Calculated properties

At the DFT (PBEsol) level, a (01-12) slab of chromium diboride (CrB2) (space group R-3m, No. 166) (spin-unpolarized) shows a surface energy per unit area of 3.4 J m-2. According to r²SCAN+rVV10, a MgAl2SiP4(102) slab (space group I-4, No. 82) has a surface energy per unit area of 1.1 J m-2. At the r²SCAN+rVV10 level, a PbSn2PoTe2(101) slab (space group Pnma, No. 62) shows a surface energy per unit area of 0.4 J m-2. At the r²SCAN+rVV10 level, an ordered CdIn3SnAs0.5P4.5(50-1) slab (space group C2, No. 5) shows a surface energy per unit area of 0.9 J m-2. At the DFT (r2SCAN) level, a (10-10) slab of rubidium tantalate (RbTaO3) (space group R3m, No. 160) shows a surface energy per unit area of 0.8 J m-2. According to DFT (r2SCAN), the (210) surface of pyrite-type RuS2 (space group Pa-3) (remark: may be polar) has a surface energy per unit area of 1.6 J m-2. At the DFT (r2SCAN) level, the (40-1) surface of Pt2SnO6 (space group C2/m) shows a surface energy per unit area of 0.5 J m-2. According to DFT (r2SCAN), a (100) slab of zinc palladium selenide ZnPd3Se4 (space group P-43n, No. 218) has a surface energy per unit area of 0.8 J m-2. At the r²SCAN+rVV10 level, a ScSbTe(101) slab (space group P4/nmm, No. 129) shows a surface energy per unit area of 0.6 J m-2. According to DFT (r2SCAN), a (111) slab of Fe-Co-Ni compound Fe8Co7Ni (space group P4/mmm, No. 123) has a surface energy per unit area of 2.6 J m-2. At the DFT (r2SCAN) level, a (211) slab of thallium tin iodide Tl2SnI6 (space group Fm-3m, No. 225) (remark: perhaps lowered by a distortion) shows a surface energy per unit area of 0.1 J m-2. According to DFT (r2SCAN), a (0001) slab of Co-Ni compound CoNi (space group R-3m, No. 166) has a surface energy per unit area of 2.2 J m-2. At the DFT (r2SCAN) level, the (20-1) surface of BaZnI4 (space group P21/c) shows a surface energy per unit area of 0.1 J m-2. According to DFT (r2SCAN), a (110) slab of potassium barium antimonide KBaSb (space group F-43m, No. 216) has a surface energy per unit area of 0.4 J m-2. At the DFT (r2SCAN) level, a (131) slab of thallium calcium oxide Tl2Ca2O5 (space group Cmc2_1, No. 36) shows a surface energy per unit area of 0.8 J m-2. According to DFT (r2SCAN), a (100) slab of strontium platinum oxide SrPtO2 (space group Pmmm, No. 47) (remark: may be polar) has a surface energy per unit area of 1.8 J m-2.